{"formula": "ferroelectric orthorhombic ZrO₂", "case": "vanadium dopant on a Zr site, 1-in-16 replacement", "xc": "TASK", "total spin moment per cell [μ_B]": 1, "maximum spin magnetic moment on a single atom [μ_B]": 1.121}
{"formula": "tetragonal perovskite KNbO₃", "case": "Eu_K center, 16.7% Eu-doped", "xc": "DFT-PBEsol", "remark": "doubtful", "total spin moment per cell [μ_B]": 6.822, "maximum spin magnetic moment on a single atom [μ_B]": 6.637}